1. hexagonal BaNi2Si [P63/mmc, No. 194], (10-10) facet, 13.9 Å slab: DFT-r2SCAN surface energy 1.32 J/m²
2. monoclinic Ca2Zr3O8 [C2/m, No. 12]: SevenNet-l3i5 (machine-learned potential) bulk modulus 108 GPa